First-principles data

With HSEsol, we obtain for a Pt-for-Cu substitution in CuIn5 (space group No. 140) (1 in 4) a DOS near EF (about ±0.4 eV) of 0.289 states/eV per atom.
Calculations on TaWMo2 (space group Immm) with PET-OMAD-S (machine-learned potential) (remark: without LO-TO splitting) yield a highest-frequency Γ mode without LO–TO splitting of 237 1/cm.
With r2SCAN+SOC, we obtain for Ag substituting for Ga in Pt5GaP (space group P4/mmm) (1 in 4) (remark: doubtful: it includes the strain energy of another functional's geometry) a substitution energy of 1.59 eV.
With v2-sregTM, we obtain for Ca2Sr5 (space group No. 15) a DOS near EF (about ±0.4 eV) of 1.546 states/eV per atom.
Calculations on HfSbY(1 0 0) surface (space group No. 129) (8.5 Å film) with TM yield a surface energy γ of 1.65 J/m^2.
With PBEsol, we obtain for a free-standing 2D crystal of GaHgITe (remark: doubtful) an ionization potential of 5.56 eV.
Calculations on an In-for-Sn substitution in S2Se2SnW (space group No. 187) (1 in 4) with LDA (remark: doubtful: it includes the strain energy of another functional's geometry) yield a substitution energy of -0.08 eV.
With TM, we obtain for D022 Ga3Hf a DOS near EF (about ±0.4 eV) of 0.272 states/eV per atom.